HISS run on Sc2PN [P4/mmm, no. 123] (remark: doubtful: the cell and its end members may not have kept one structure) finished: ΔE_mix vs. Fm-3m ScN and Fm-3m ScP = 476.9 meV per atom
PET-OMat-S+D3(BJ) (machine-learned potential) run on Hf2TiSiO8 [I-4m2, no. 119], at 9 GPa finished: mean atomic volume = 11.1 Å³ per atom
HISS run on GaTaO4 [Pnc2, no. 30] finished: theoretical minimum direct energy gap = 6.071 eV
r2SCAN meta-GGA run on Ba4AsSe2I [P2/m] finished: mean atomic volume = 39.0 Å³ per atom
DFT (PBEsol) run on B27 TiSi, +0.5% biaxial strain in the (001) plane finished: electronic density of states near the Fermi level (within about 0.2 eV) = 0.297 states/eV per atom, strain energy Es = 0.736 meV per atom, avg. in-plane stress (+ = tension) = 1.653 GPa
rev-vdW-DF2 run on PdAgO2 [Pmmm], -1% biaxial strain in the (001) plane finished: mean atomic volume = 13.6 Å³ per atom
r2SCAN meta-GGA run on BeZn2CdTe4 [Pm, no. 6] finished: enthalpy of formation = -0.51 eV/atom
HSE06 hybrid DFT run on GaAl6BN8 [P-4m2, no. 115], +1% biaxial strain in the (001) plane finished: theoretical VBM–CBM gap = 4.36 eV
PBEsol+U run on Ba2ZrMnO6 [Fm-3m, no. 225] (remark: not the ground state) finished: largest local magnetic moment (spin contribution) = 3.026 μ_B
DFT (PBEsol) run on Ag2HgGeSSe3 [Cm, no. 8], +0.5% biaxial strain in the (001) plane finished: mean atomic volume = 24.9 Å³ per atom
GW (G0W0@r2SCAN) run on In4GaP5 [R3m, no. 160] finished: theoretical VBM–CBM gap = 1.35 eV; vs experiment: Ga0.2In0.8P (alloy, F-43m): band gap = 1.54 eV (single crystal, 300 K, direct, absorption)
DFT (PBEsol) run on Sc4Te7Se [Cm, no. 8] finished: theoretical VBM–CBM gap = 0.00 eV